We ran PBE+D3(BJ) on CdHfCl6 in R3 and found that its heat of formation is -1.7 eV/atom.
When a neutral Se-on-Pt antisite defect (Se_Pt) in 1T-PtSe₂ in No. 164 (27-atom simulation cell, -2% equibiaxial strain parallel to (0001)) is calculated with PBE+D3(BJ), the mean radial displacement of the defect's first coordination shell (positive outward) is 0.112 Å and the maximum host-atom displacement is 0.115 Å.
We ran PBE on a Pb dopant on an In site (Pb_In) in Sc₂InN₃ in No. 164 (1 out of 6) (remark: doubtful) and found that its net spin magnetic moment per cell is 0.188 Bohr magnetons and its largest local spin magnetic moment μ_spin is 0.034 Bohr magnetons.
We ran r2SCAN on AgAl3 in R-3m (remark: doubtful) and found that its avg. Fermi velocity vF is 10.15 10⁵ m/s.